We ran r2SCAN molecular dynamics on the recoil ejection of Hf from the surface of amorphous HfO2 with 6.7 OH per nm², then modified (OH replaced by Cl: 1.7 per nm²) (kick along the outward normal to the Hf atom, which has 6 Hf-O and 1 Hf-Cl bonds to the surface and lies 3.57 Å below the highest atom, 1.19 nm² cell at 0 K) (remark: not checked against measurements; may be off, as the trajectory didn't conserve energy well; a learned potential made the glass) and found that its outward translational energy of desorbed HfCl(OH)₃ (estimated, 12.68 eV recoil) is 0.05 eV.